Simulation summary

According to PBEsol, (110) twin-boundary diffusion of interstitial H in MnP-type NiSi (remark: not checked against measurements) has a migration barrier (along [001]) of 0.29 eV, a migration barrier (along [1-10]) of 0.29 eV, a migration barrier in the easiest direction minus the bulk's of -0.04 eV and a migration barrier in the easiest direction minus the bulk's, plus the segregation energy of -0.09 eV.

According to r²SCAN, V migration by the vacancy mechanism in Ti5Si3 [P63/mcm] (on Ti's site, paired with a vacancy of Ti) (remark: not checked against measurements; activation energies built on it missed their lab check) has a migration barrier (along [001]) of 3.17 eV, a upper bound on the migration barrier (in all three dimensions) of 3.71 eV and a top of the highest hop in which the guest moves (above the lowest guest-vacancy pair) of 2.47 eV.